Simulation summary

bare amorphous InGaZnO₄ substrate, surface Zn atom (bonded to 3 O, and to N of the adsorbate; 1.5 Å below the adsorbate-free surface's top heavy atom) beside intact adsorbed Ti(NMe2)4, 0.86 nm⁻² coverage; r2SCAN ΔSCF on r2SCAN+rVV10 geometries (remark: its lab check passed, but had no case like this; one small patch, and a learned potential made the glass; at best metastable, as a reacted form is lower); core-level Zn 2p3/2 binding-energy shift (relative to the substrate's own line) -0.10 eV; initial-state part of the Zn 2p3/2 shift (relative to the substrate's own line) 0.05 eV; final-state (screening) part of the Zn 2p3/2 shift (relative to the substrate's own line) -0.15 eV
(0001) face of wurtzite-structure ZnO after hydroxylation, carrying 5.6 OH bridges per nm², surface Zn atom (bonded to 3 O, and to N of the adsorbate; 1.2 Å below the adsorbate-free surface's top heavy atom) beside the adsorbed product of the step O-H* + Sn(NMe2)4 → O-Sn(NMe2)3* + HNMe2, 0.92 nm⁻² coverage; HSE06 ΔSCF on r2SCAN+rVV10 geometries (remark: its lab check passed, but had no case like this; the slab has an unscreened polarization field; the slab's own field lowers the top's lines by roughly 0.2 eV against the substrate's; the product may have lower forms); core-level Zn 2p3/2 binding-energy shift (relative to the substrate's own line) 0.23 eV